Calculated properties

derived from a search for surface states (r2SCAN) predicts that Mg2CdO3 (Cmc2_1) (remark: may differ on a face or cut of like energy) has a semi-local surface gap normalised to the bulk value, Eg,surf/Eg,bulk of 88 %.